Calculated properties

MgYCo₂Cu₂ (Imm2) by DFT (PBEsol) (remark: doubtful: the cell and its end members may not have kept one structure) → excess enthalpy over a mechanical mixture of F4̄3m MgYCu₄ and F4̄3m MgYCo₄ 36.54 meV per atom